MnTaH (space group Amm2) was studied in DFT-LDA, where its magnetization M equals 0.43 Bohr magnetons per atom.

Within GGA-PBEsol, CoAgAl2 (space group P4/mmm) (-1% biaxial strain in the (001) plane) is found to have a magnetization M of 0.11 Bohr magnetons per atom.

Within GGA-PBEsol, ordered Co2Ge0.25Si0.75 (space group Pm) is found to have a magnetization M of 0.15 Bohr magnetons per atom.

VSnS4 (space group P-3m1) was studied in DFT-LDA, where its magnetization M equals 0.17 Bohr magnetons per atom.

CoPt2Ni (space group Pmmm) was studied in DFT-LDA, where its magnetization M equals 0.82 Bohr magnetons per atom.

RhCo (space group P-6m2) (-2% biaxial strain in the (0001) plane) was studied in GGA-PBEsol, where its magnetization M equals 1.20 Bohr magnetons per atom.

Within vdW-DF-cx, LuVHg (space group Fmm2) (-2% biaxial strain in the (010) plane) is found to have a magnetization M of 0.00 Bohr magnetons per atom.

MoVO5 (space group Amm2) was studied in HSE, where its magnetization M equals 0.13 Bohr magnetons per atom.